{"compound": "Cs2Mg(SCN)4·2H2O", "space_group": "C2/c", "method": "r²SCAN + spin-orbit coupling", "spin-splitting energy ΔE (VB) [meV]": 0.00, "VB spin-splitting coefficient α [eV Å]": 0.00, "SOC-induced conduction-band spin splitting [meV]": 0.00, "linear spin-splitting coefficient of the conduction band [eV Å]": 0.00}
{"compound": "ScAgSeS", "space_group": "R3m", "method": "r²SCAN + spin-orbit coupling", "spin-splitting energy ΔE (VB) [meV]": 0.00, "VB spin-splitting coefficient α [eV Å]": 0.09, "SOC-induced conduction-band spin splitting [meV]": 0.00}
{"compound": "potassium sodium beryllium bromide (KNaBeBr4)", "space_group": "P2_1/m", "method": "r²SCAN + spin-orbit coupling", "spin-splitting energy ΔE (VB) [meV]": 0.00, "VB spin-splitting coefficient α [eV Å]": 0.00, "SOC-induced conduction-band spin splitting [meV]": 0.00, "linear spin-splitting coefficient of the conduction band [eV Å]": 0.00}
{"compound": "silver beryllium fluoride (AgBeF3)", "space_group": "C2/c", "method": "r²SCAN + spin-orbit coupling", "spin-splitting energy ΔE (VB) [meV]": 0.00, "VB spin-splitting coefficient α [eV Å]": 0.00, "SOC-induced conduction-band spin splitting [meV]": 0.00, "linear spin-splitting coefficient of the conduction band [eV Å]": 0.00}
{"compound": "KAlBr4", "space_group": "Pnna", "method": "r²SCAN + spin-orbit coupling", "spin-splitting energy ΔE (VB) [meV]": 0.00, "VB spin-splitting coefficient α [eV Å]": 0.00, "SOC-induced conduction-band spin splitting [meV]": 0.00, "linear spin-splitting coefficient of the conduction band [eV Å]": 0.00}
{"compound": "protoenstatite (MgSiO3)", "method": "r²SCAN + spin-orbit coupling", "spin-splitting energy ΔE (VB) [meV]": 0.00, "VB spin-splitting coefficient α [eV Å]": 0.00, "SOC-induced conduction-band spin splitting [meV]": 0.00, "linear spin-splitting coefficient of the conduction band [eV Å]": 0.00}
{"compound": "GeNTe", "space_group": "Cm", "method": "r²SCAN + spin-orbit coupling", "spin-splitting energy ΔE (VB) [meV]": 0.00, "VB spin-splitting coefficient α [eV Å]": 0.07, "SOC-induced conduction-band spin splitting [meV]": 3}
{"compound": "olivine-type MgLiAsO4", "method": "r²SCAN + spin-orbit coupling", "spin-splitting energy ΔE (VB) [meV]": 0.00, "VB spin-splitting coefficient α [eV Å]": 0.00, "SOC-induced conduction-band spin splitting [meV]": 0.00, "linear spin-splitting coefficient of the conduction band [eV Å]": 0.00}
{"compound": "Fr2HF", "space_group": "I4_1/amd", "method": "r²SCAN + spin-orbit coupling", "spin-splitting energy ΔE (VB) [meV]": 0.00, "VB spin-splitting coefficient α [eV Å]": 0.00, "SOC-induced conduction-band spin splitting [meV]": 0.00, "linear spin-splitting coefficient of the conduction band [eV Å]": 0.00}
{"compound": "calcium vanadium oxide (Ca2V2O7)", "space_group": "C2/m", "method": "r²SCAN + spin-orbit coupling", "spin-splitting energy ΔE (VB) [meV]": 0.00, "VB spin-splitting coefficient α [eV Å]": 0.00, "SOC-induced conduction-band spin splitting [meV]": 0.00, "linear spin-splitting coefficient of the conduction band [eV Å]": 0.00}
{"compound": "Ba6N3HCl2", "space_group": "P-3m1", "method": "r²SCAN + spin-orbit coupling", "spin-splitting energy ΔE (VB) [meV]": 0.00, "VB spin-splitting coefficient α [eV Å]": 0.00, "SOC-induced conduction-band spin splitting [meV]": 0.00, "linear spin-splitting coefficient of the conduction band [eV Å]": 0.00}
{"compound": "SrGa2Ge2O8", "space_group": "P21/c", "method": "r²SCAN + spin-orbit coupling", "spin-splitting energy ΔE (VB) [meV]": 0.00, "VB spin-splitting coefficient α [eV Å]": 0.00, "SOC-induced conduction-band spin splitting [meV]": 0.00, "linear spin-splitting coefficient of the conduction band [eV Å]": 0.00}
{"compound": "calcium scandium telluride (CaSc2Te4)", "space_group": "Cmcm", "method": "r²SCAN + spin-orbit coupling", "spin-splitting energy ΔE (VB) [meV]": 0.00, "VB spin-splitting coefficient α [eV Å]": 0.00, "SOC-induced conduction-band spin splitting [meV]": 0.00, "linear spin-splitting coefficient of the conduction band [eV Å]": 0.00}
{"compound": "NbTaMgBa3O9", "space_group": "P3m1", "method": "r²SCAN + spin-orbit coupling", "spin-splitting energy ΔE (VB) [meV]": 0.00, "ΔSO (conduction band) [eV]": 0.15, "SOC-induced conduction-band spin splitting [meV]": 0.00}
{"compound": "rubidium thallium scandium fluoride (Rb2TlScF6)", "space_group": "R-3", "method": "r²SCAN + spin-orbit coupling", "spin-splitting energy ΔE (VB) [meV]": 0.00, "VB spin-splitting coefficient α [eV Å]": 0.00, "SOC-induced conduction-band spin splitting [meV]": 0.00, "linear spin-splitting coefficient of the conduction band [eV Å]": 0.00}
{"compound": "MgK2Si4O10", "space_group": "P-1", "method": "r²SCAN + spin-orbit coupling", "spin-splitting energy ΔE (VB) [meV]": 0.00, "VB spin-splitting coefficient α [eV Å]": 0.00, "SOC-induced conduction-band spin splitting [meV]": 0.00, "linear spin-splitting coefficient of the conduction band [eV Å]": 0.00}